Computed values

Task: estimate the r²SCAN+rVV10 result for the etch step (*AsF)(*F)GaF2 → the surface without it + GaF3(g) (GaF3 leaving; once the site has reacted with 3 F2) on adsorbate-free GaAs(110) (simulation cell with a 1.35 nm² cross-section parallel to the surface) (remark: the saddle covers only part of the step).
Answer: Ga-As separation at the saddle point (bond broken in the reaction) 2.93 Å, F-Ga separation at the saddle point (bond broken in the reaction) 2.04 Å and lower bound on the imaginary frequency of the transition state 60 cm-1